Calculations on interstitial Mo in InAlP2 (P-4m2) with r²SCAN with HSE06 band edges (remark: a lower state may be missing; less sure for a partly filled d or f shell) yield a transition level above valence band (+2/+1) of 0.66 eV, a transition level below conduction band (+2/+1) of 1.60 eV, a transition level above valence band (+1/0) of 1.16 eV and a transition level below conduction band (+1/0) of 1.11 eV. Calculations on a Zn atom (bonded to 4 O at 1.90 to 2.00 Å) in indium zinc oxide (amorphous, 1 In per 2 Zn) (defect-free, melt-quenched sample 6) with LAK on r²SCAN geometries (remark: such values missed their lab check; a learned potential made the glass) yield a quadrupole coupling C_Q of ⁶⁷Zn of 25.2 MHz. With harmonic transition-state theory on RPBE//rev-vdW-DF2, we obtain for the reaction CO* → C* + O* on Al-terminated D023-ZrAl3(110) (remark: no saddle was found on the path) a log10 of the forward rate constant in s⁻¹ (200 °C) of 5.1, a log10 of the forward rate constant in s⁻¹ (300 °C) of 6.3, a log10 of the forward rate constant in s⁻¹ (400 °C) of 7.2, a log10 of the backward rate constant in s⁻¹ (300 °C, per site at unit coverages) of -2.4 and a log10 of the reaction probability per collision from the gas (300 °C) of -4.0. With TASK on r²SCAN geometries, we obtain for C-substituted InAlP₂ (P-4m2, 12.5% of the Al sublattice, dopant concentration 1.4×10²¹ cm⁻³) (ordered alloy, neutral dopants (periodic supercell), pristine r2SCAN lattice, site symmetry C_s, spin-orbit coupling excluded) (remark: not checked against measurements; another form is close in energy, and other methods may prefer it) a magnetic moment per dopant of 1 μB, a magnetic moment on C of 0.38 μB and a magnetic moment on C's neighbors of 0.01 μB. Calculations on the splitting of surface-bound HCN into surface-bound CH and N on the Al/Co-terminated (110) face of CoAl already carrying 14.3 adsorbed aluminum atoms per square nanometer (cell cross-section 0.91 nm^2) with harmonic transition-state theory on RPBE//rev-vdW-DF2 (remark: the surface itself rearranges) yield a log10 of the backward rate constant in s⁻¹ (300 °C, per site at unit coverages) of -7.1. Calculations on atomic H on the Si/Ti-terminated C54-TiSi2(131) surface (axes a < b < c, 1.4 H atoms/nm², most stable site) with RPBE on rescaled rev-vdW-DF2 geometries (remark: the same calculation in rev-vdW-DF2 missed its lab check on pure metals) yield an adsorption energy (H taken from gaseous ½ H2, negative if exothermic) of -0.13 eV. With HISS, we obtain for a molybdenum dopant on a tin site (Mo_Sn) in rutile tin(IV) oxide (P4₂/mnm, no. 136) (total magnetic moment 0 μB for q = +2 and 1 μB for q = +1) (remark: such values missed their lab check) a vertical emission energy if radiative (electron capture at charge +2) of 1.54 eV, a vertical photoionization energy (electron release from charge +1) of 3.54 eV, a vertical emission energy if radiative (hole capture at charge +1) of 0.51 eV and a vertical photoionization energy (hole release from charge +2) of 2.51 eV. Calculations on gaseous AlMe2(nBu) (name: butyldimethylaluminium) with binary-encounter-Bethe (BEB) theory on G0W0 levels//ωB97X-D3(BJ) (remark: not checked against measurements) yield a total electron-impact ionization cross section at 70 eV of 21.9 Å², a total electron-impact ionization cross section at 100 eV of 21.0 Å², a total electron-impact ionization cross section at 200 eV of 16.2 Å², a total electron-impact ionization cross section at 500 eV of 9.28 Å² and a total electron-impact ionization cross section at 1000 eV of 5.57 Å². With r²SCAN ΔSCF on r²SCAN+rVV10 geometries, we obtain for a surface O atom (bonded to Ga and In, and to Zr of the adsorbate; 0.4 Å below the adsorbate-free surface's top heavy atom) beside the adsorbed product of the step O-Zr(C5H5)(NMe2)2* + H2O → O-Zr(C5H5)(NMe2)(OH)* + HNMe2 (earlier: ZrCp(NMe2)3 binds at O-H and loses NMe2 as HNMe2) on amorphous InGaZnO4 with 6.9 OH per nm² (coverage 0.86 per nm²) (remark: its lab check passed, but had no case like this; one small patch, and a learned potential made the glass; the surface is metastable, as it has a lower form; the product may have lower forms) a core-level O 1s binding energy (from the vacuum level of the adsorbate-free surface, calibrated to one measured line) of 534.77 eV, a core-level O 1s binding-energy shift (relative to the substrate's own line) of 0.23 eV, an initial-state part of the O 1s shift (relative to the substrate's own line) of 0.03 eV and a final-state (screening) part of the O 1s shift (relative to the substrate's own line) of 0.20 eV. Calculations on a Zn atom (neighbours O at 1.94, 1.95 and 1.98 Å; nearest metal Ga at 3.01 Å; 1.77 Å from the defect) at an O vacancy (charge +1; the missing O was bonded to 2 Ga and 1 Zn; nearest metals Ga at 1.6 Å, Zn at 1.8 Å, Ga at 3.1 Å, Zn at 3.3 Å and Ga at 3.5 Å) in gallium zinc oxide (amorphous, 2 Ga per 1 Zn) with LAK on r²SCAN geometries (remark: a learned potential made the glass; this form is never the stable one in HSE06) yield a net s spin on the atom (in its PAW sphere) of 0.041 electrons, a net p spin on the atom (in its PAW sphere) of 0.035 electrons and a net d spin on the atom (in its PAW sphere) of 0.004 electrons. With HSE, we obtain for a chromium dopant on a silicon site (Cr_Si) in tetragonal zirconium(IV) silicate (ZrSiO₄) (I4₁/amd, no. 141) (each chemical potential set to the energy per atom of the pure element) (remark: a hybrid suits this metal reservoir poorly; not checked against measurements) a formation energy with Fermi level at valence band top (charge -2) of 12.92 eV. With r²SCAN+rVV10, we obtain for the etch reaction AlF3(s) + 3 CF3COOH(g) → Al(CF3COO)3(g) + 3 HF(g) of AlF₃ bulk phase (R-3c) an overall reaction energy per atom removed of 3.35 eV.